crystal & system & functional & result \\
\hline
gas-phase protolysis Al(N(CH3)2)3 + HI → Al(N(CH3)2)2I + HN(CH3)2 & - & ωB97X-D3(BJ) & length of the reacting Al–N bond in the first reactant 1.78 Å; Mayer's bond order for the reacting aluminum-nitrogen bond in the first-listed reactant 1.11; q_Hirshfeld(Al) in the first reactant 0.58 e; r(H-I) for the reacting bond of reactant 2 1.61 Å; Mayer bond order of the reacting H-I bond in the second reactant 0.99 \\
an intermediate of the gas-phase ligand exchange Nb(N(CH3)2)5 + AlH3 → NbH(N(CH3)2)4 + AlH2(N(CH3)2) & singlet, with both the old and the new bonds & ωB97X-D3(BJ) & separation of the aluminum and nitrogen atoms between which the reaction forms a bond 1.92 Å; Mayer bond order of the Al–N bond formed in the reaction 0.67 \\